Calculated properties

HSE gives CuAl2Se3Br (Cm) a calculated band gap of 2.44 eV.

GGA-PBEsol gives Mg3PtPd2 (P4/mmm) a resistivity at 300 K of 3.0 μΩ cm.

HSE gives SnTa2O6 (C2/c) a calculated smallest direct gap of 3.147 eV.

r²SCAN gives Fe4Ga4SiGe (C2/m) (remark: not the ground state; doubtful: the reference from which the result counts may be unsound) an energy of mixing from Fe2Ga2Ge and Fe2Ga2Si in the P-3m1 structure of -47.36 meV/atom.

MACE-MPA-0 (machine-learned potential) predicts that SrCa2Zn2P4 (C2/m) has a shear modulus (Hill average) of 35.38 GPa, a Young's modulus (Hill average) of 88.59 GPa, a highest zone-centre vibration of the computed cell of 396.1 cm⁻¹, an energy of mixing from Sr3Zn2P4 and Ca3Zn2P4 in the C2/m structure of 21.38 meV/atom, a Poisson's ratio (Hill average) of 0.252 and a longitudinal speed of sound in a polycrystal of 5.445 km/s.

r2SCAN+rVV10 predicts that vanadium ditelluride (P-6m2) (+1% (0001) biaxial strain) has a largest spin moment on one atom of 1.302 μB, an energy relative to the unstrained cell of 2.122 meV/atom and a mean in-plane stress, positive in tension of 1.052 GPa.

r2SCAN+D3(BJ) predicts that NaLaSe2 (R-3m) has a lowest optical phonon at the zone centre (negative if imaginary) of 112.2 cm⁻¹, a mean electronic relative permittivity of 5.393, a long-wavelength refractive index (mean over directions) of 2.322 and a birefringence (extraordinary less ordinary index) of -0.256.

rSCAN gives C40 VSi2 (P6422) a density of states within about 0.2 eV of the Fermi level of 0.545 states/eV per atom.

PET-OMAD-S (machine-learned potential) gives Ca2In3Sn (Cm) a formation energy of -0.46 eV per atom.

MACE-MPA-0 (machine-learned potential) predicts that strontium gallate (Pnma) has a bulk modulus of 146 GPa.

GGA-PBEsol predicts that Zr2CSi (Pmc21) has a density of states within about 0.2 eV of the Fermi level of 0.250 states/eV per atom, a shear modulus (Hill average) of 91.60 GPa, a Young's modulus (Hill average) of 235.2 GPa, a Poisson's ratio (Hill average) of 0.284, a longitudinal speed of sound in a polycrystal of 6.859 km/s and a transverse speed of sound in a polycrystal of 3.769 km/s.

DFT-LDA predicts that MoSiC2 (P3m1) has a volume of 11.2 Å³ per atom.